First-principles data

Calculations on C substituting for Si at the coincidence interface of B20 CoSi(001) with Ti-terminated TiN(111) (one solute atom per 1.15 nm², matched at 6:15 surface cells, rotated by 0°, TiN strained by 1.5% and -2.4%) with r²SCAN (remark: not checked against measurements; an idealized interface, with no sites tried inside the TiN; may not be fully relaxed; the host has moments that may be an artifact; the interface was relaxed in a higher electronic state; the conductor would break within itself first) yield an E_seg,FS (substitutional site in bulk CoSi, solute on the CoSi fracture surface, negative if favourable) of -1.46 eV.
Calculations on Sb substituting for Si at the coincidence interface of B20 CoSi(001) with Ta-terminated WC-type TaN(0001) (one solute atom per 1.54 nm², matched at 8:21 surface cells, rotated by 0°, TaN strained by -0.5% and -1.5%) with r²SCAN (remark: not checked against measurements; an idealized interface, with no sites tried inside the TaN; the host has moments that may be an artifact; the interface was relaxed in a higher electronic state; the conductor would break within itself first) yield an E_seg,FS (substitutional site in bulk CoSi, solute on the CoSi fracture surface, negative if favourable) of -3.12 eV.